Calculated properties

Al4SiAs2Te (space group I-4, tetragonal); r2SCAN meta-GGA; bulk modulus 67 GPa
Al2MgSi2O8 (space group Cmce, orthorhombic); r2SCAN meta-GGA; bulk modulus 193 GPa
Ba3Ge4 (space group P-4m2, tetragonal); r2SCAN+rVV10; bulk modulus 33 GPa
La4RhTe3 (space group Pm-3m); r2SCAN+rVV10; bulk modulus 64 GPa
CoIr14Ga15Al (space group R3m); r2SCAN meta-GGA; bulk modulus 228 GPa
Zr5Si2C2N6 (space group R-3m, rhombohedral); r2SCAN meta-GGA; bulk modulus 248 GPa
Rh2Zr4B11 (space group R-3m, rhombohedral); r2SCAN meta-GGA; bulk modulus 251 GPa
thulium aluminum garnet (Al5Tm3O12); r2SCAN meta-GGA; bulk modulus 195 GPa
HgPt8BaSi8 (space group P4/m, tetragonal); r2SCAN meta-GGA; bulk modulus 141 GPa
BiSe2 (space group C2/m, monoclinic); r2SCAN+rVV10; bulk modulus 32 GPa
V12Ag11O36 (space group Cm, monoclinic); r2SCAN meta-GGA; bulk modulus 84 GPa
ZrPb2O6 (space group P2_1/c, monoclinic); r2SCAN meta-GGA; bulk modulus 166 GPa